With rev-vdW-DF2, we obtain for Co(acac)3 adsorbed on Si-terminated CoSi2(111) precovered with 6.1 H per nm² (1.49 nm² cell, acac: acetylacetonate) (remark: this method missed its lab check on clean surfaces) an adsorption energy (negative if bound) of -0.71 eV and a change in adsorption energy from the clean surface (positive if weaker) of 0.22 eV. With r2SCAN+rVV10, we obtain for CO2 adsorbed on α-cristobalite SiO2(101) with 4.9 F per nm² (coverage 0.61 per nm², intact) (remark: not checked against measurements) an adsorption energy (negative if bound) of -0.24 eV. Calculations on (CH3)3CNH2 adsorbed on Ir(111) precovered with 1.9 (EtCp) per nm² (1.61 nm² cell) with rev-vdW-DF2 (remark: this method missed its lab check on clean surfaces) yield an adsorption energy (negative if bound) of -1.32 eV. With rev-vdW-DF2//r2SCAN+rVV10, we obtain for acetic acid adsorbed on AlN(10-10), with one OH on each top Al and one H on each top N (molecular adsorption, coverage 1.08 nm⁻²) (remark: not checked against measurements; the surface is metastable, as it has a lower form) an adsorption energy (negative if bound) of -0.78 eV. Calculations on EtSH adsorbed on GaAs(110), with one OH on each top Ga and one H on each top As (molecular adsorption, coverage 0.74 nm⁻²) with RPBE-D3//r2SCAN+rVV10 (remark: not checked against measurements; the surface is metastable, as it has a lower form; at best metastable, as a reacted form is lower in r2SCAN+rVV10) yield an adsorption energy (negative if bound) of -0.54 eV. With RPBE-D3//r2SCAN+rVV10, we obtain for BCl3 adsorbate on Si(111) with a complete Si–F termination layer (molecular adsorption, coverage 0.87 nm⁻²) (remark: not checked against measurements; an idealized termination; at best metastable, as a reacted form is lower in r2SCAN+rVV10) an adsorption energy (negative if bound) of -0.21 eV. With r2SCAN+rVV10//rev-vdW-DF2, we obtain for Al(CH3)2Cl on Al-terminated Al3Ti(110) with a preadsorbed N(CH3)2 density of 3.6 × 10¹⁴ cm⁻² (slab area 1.4 × 10⁻¹⁴ cm² per cell) (remark: the same calculation in rev-vdW-DF2 missed its lab check on clean surfaces; an adsorbed state may be short-lived) an adsorption energy (negative if bound) of -0.59 eV. Calculations on HN(CH3)2 on the (101) face of Al/Cu-terminated θ-CuAl2 with optB88-vdW//rev-vdW-DF2 (remark: the same calculation in rev-vdW-DF2 missed its lab check) yield an adsorption energy (negative if bound) of -1.16 eV and a formation energy (against CH4(g), NH3(g) and H2(g)) of 0.72 eV. Calculations on AlF3 adsorbed on Rh(100) with rev-vdW-DF2 (remark: this method missed its lab check) yield an adsorption energy (negative if bound) of -1.33 eV and a formation energy (against Al(s), HF(g) and H2(g)) of -5.05 eV. Calculations on Ru(acac)3 adsorbed on Ru(10-15) precovered with 5.9 NH per nm² (1.69 nm² cell, acac: acetylacetonate) with r2SCAN+rVV10//rev-vdW-DF2 (remark: the same calculation in rev-vdW-DF2 missed its lab check on clean surfaces; the layer rearranges into a higher form than its reference, and a lower one may exist; the search may have missed a lower arrangement of the layer) yield an adsorption energy (negative if bound) of -3.11 eV and a change in adsorption energy from the clean surface (positive if weaker) of 3.31 eV. With ωB97M-V//r2SCAN+rVV10, we obtain for pyridine adsorbed on GaN(0001), with H on three in four of the top Ga atoms (molecular adsorption, coverage 0.95 nm⁻²) (remark: not checked against measurements; the slab has an unscreened polarization field; at best metastable, as a reacted form is lower in r2SCAN+rVV10; a bond of the surface opens) an adsorption energy (negative if bound) of -1.75 eV. With rev-vdW-DF2//r2SCAN+rVV10, we obtain for HCOOH/hydroxylated bixbyite In2O3(111), bridging OH density 3.4 nm⁻² (molecular adsorption, coverage 0.56 nm⁻²) (remark: not checked against measurements; at best metastable, as a reacted form is lower in r2SCAN+rVV10) an adsorption energy (negative if bound) of -0.81 eV. Calculations on CoCp(CO)2 adsorbed on bare InP(110) (molecular adsorption, coverage 0.68 nm⁻²) with ωB97M-V//r2SCAN+rVV10 (remark: the same calculation in r2SCAN+rVV10 missed its lab check) yield an adsorption energy (negative if bound) of -1.03 eV. Calculations on BCl3 adsorbed on a diamond (111) slab with each outermost C capped by one H (molecular adsorption, coverage 1.14 nm⁻²) with ωB97M-V//r2SCAN+rVV10 (remark: not checked against measurements) yield an adsorption energy (negative if bound) of -0.40 eV. With ωB97M-V//r2SCAN+rVV10, we obtain for SiMe2(NMe2)2 adsorbed on hydroxylated monoclinic HfO2(001), with 7.6 bridging OH per nm² (molecular adsorption, coverage 0.95 nm⁻²) (remark: not checked against measurements) an adsorption energy (negative if bound) of -1.09 eV. Calculations on SiCl3N(C(CH3)(NCH(CH3)2))(CH(CH3)2) adsorbed on Ni/Si-terminated NiSi(010) (axes b < a < c) with r2SCAN+rVV10//rev-vdW-DF2 (remark: the same calculation in rev-vdW-DF2 missed its lab check; a lower, chelated state may have been missed) yield an adsorption energy (negative if bound) of -1.63 eV and a formation energy (against CH4(g), NH3(g), SiH4(g), HCl(g) and H2(g)) of 2.88 eV. With r2SCAN+rVV10//rev-vdW-DF2, we obtain for Ru(C6H6)(chd) adsorbed on Al-terminated RuAl(100) precovered with 14.9 Al per nm² (1.61 nm² cell, chd: 1,3-cyclohexadiene) (remark: the same calculation in rev-vdW-DF2 missed its lab check on clean surfaces; the layer is metastable) an adsorption energy (negative if bound) of -0.81 eV and a change in adsorption energy from the clean surface (positive if weaker) of -0.14 eV. Calculations on fluorinated wz-ZnO(10-10) (11.9 F/nm²) with adsorbed AsH3 (molecular adsorption, coverage 0.75 nm⁻²) with rev-vdW-DF2//r2SCAN+rVV10 (remark: not checked against measurements; the surface is metastable, as it has a lower form) yield an adsorption energy (negative if bound) of -0.39 eV. Calculations on Mo(C6H6)2 adsorbed on Mo(321) already carrying 10.8 NH adsorbates per square nanometre (slab area 1.67 × 10⁻¹⁴ cm² per cell) with r2SCAN+rVV10//rev-vdW-DF2 (remark: the same calculation in rev-vdW-DF2 missed its lab check on clean surfaces; an adsorbed state may be short-lived; it may split as it lands) yield an adsorption energy (negative if bound) of -0.73 eV. Calculations on pyridine adsorbed on bare tetragonal W2N(001), of the β-Mo2N type (molecular adsorption, coverage 0.68 nm⁻²) with r2SCAN+rVV10 (remark: this method missed its lab check; the surface is metastable, as it has a lower form) yield an adsorption energy (negative if bound) of -3.91 eV. Calculations on N2H4/β-Si3N4(0001) (clean surface) (molecular adsorption, coverage 0.67 nm⁻²) with HSE06-D3//r2SCAN+rVV10 (remark: not checked against measurements; the surface is metastable, as it has a lower form) yield an adsorption energy (negative if bound) of -3.09 eV. Calculations on B2H6 adsorbed on monolayer WS2 (freestanding) (molecular adsorption, coverage 0.72 nm⁻²) with HSE06-D3//r2SCAN+rVV10 (remark: not checked against measurements) yield an adsorption energy (negative if bound) of -0.33 eV. Calculations on SiMe3(NMe2) adsorbed on Ge(110), with one H on each top Ge atom (molecular adsorption, coverage 0.74 nm⁻²) with rev-vdW-DF2//r2SCAN+rVV10 (remark: not checked against measurements) yield an adsorption energy (negative if bound) of -0.42 eV. With optB88-vdW//rev-vdW-DF2, we obtain for adsorbed PH3 on Al-terminated Ni2Al3(10-11) (remark: the same calculation in rev-vdW-DF2 missed its lab check) an adsorption energy (negative if bound) of -0.74 eV. With RPBE-D3//r2SCAN+rVV10, we obtain for NH2 on fluorinated anatase TiO2(001) (4.7 terminal F/nm²) (molecular adsorption, coverage 0.78 nm⁻²) (remark: not checked against measurements; the real surface's reconstruction is left out) an adsorption energy (negative if bound) of -0.78 eV. With r2SCAN+rVV10//rev-vdW-DF2, we obtain for ScBr3_ad on the mixed Al–Sc termination of Al3Sc(111) already covered by Sc adatoms at an areal density of 10.3 nm⁻² (slab area 1.16 × 10⁻¹⁴ cm² per cell) (remark: the same calculation in rev-vdW-DF2 missed its lab check on clean surfaces; may include the slab's own magnetism; an adsorbed state may be short-lived; it may split as it lands) an adsorption energy (negative if bound) of -4.50 eV and a change in adsorption energy from the clean surface (positive if weaker) of -1.14 eV. With rev-vdW-DF2, we obtain for SiH3N(CH3)2 on Si-precovered (8.9 nm⁻²), Si-terminated Mo3Si(110) (slab area 1.35 × 10⁻¹⁴ cm² per cell) (remark: this method missed its lab check on clean surfaces) an adsorption energy (negative if bound) of -0.94 eV. With r2SCAN+rVV10//rev-vdW-DF2, we obtain for SiH3Cl adsorbed on Ru/Si-terminated CsCl-type RuSi(110) precovered with 2.1 tmm per nm² (0.97 nm² cell, tmm: trimethylenemethane) (remark: the same calculation in rev-vdW-DF2 missed its lab check on clean surfaces; it may split as it lands) an adsorption energy (negative if bound) of -1.93 eV. With r2SCAN+rVV10, we obtain for MeOH adsorbed on bare 4H-SiC(11-20) (coverage 0.93 per nm², intact) (remark: this method missed its lab check; at best metastable, as a reacted form is lower in r2SCAN+rVV10) an adsorption energy (negative if bound) of -1.78 eV. With rev-vdW-DF2, we obtain for TiI4 adsorbed on Al-terminated γ-TiAl(110) precovered with 3.7 CH3CH(CH2)CH3 per nm² (slab area 1.37 × 10⁻¹⁴ cm² per cell) (remark: this method missed its lab check on clean surfaces; the surface itself rearranges; an adsorbed state may be short-lived; may include a further rebuilding of the surface) an adsorption energy (negative if bound) of -0.79 eV. Calculations on PtCl2(CO)2 adsorbed on Si-terminated PtSi(011) (b < a < c) precovered with 5.7 I nm⁻² (slab area 1.58 × 10⁻¹⁴ cm² per cell) with r2SCAN+rVV10//rev-vdW-DF2 (remark: the same calculation in rev-vdW-DF2 missed its lab check on clean surfaces; the surface itself rearranges; it may split as it lands) yield an adsorption energy (negative if bound) of -0.65 eV. With r2SCAN+rVV10, we obtain for EtOH adsorbed on hydroxylated tetragonal SrTiO3(001), SrO-ended, with 3.3 OH that bridge two Sr and 3.3 lattice OH per nm² (molecular adsorption, coverage 0.83 nm⁻²) (remark: not checked against measurements; the real surface's reconstruction is left out; the surface is metastable, as it has a lower form; at best metastable, as a reacted form is lower in r2SCAN+rVV10) an adsorption energy (negative if bound) of -1.13 eV.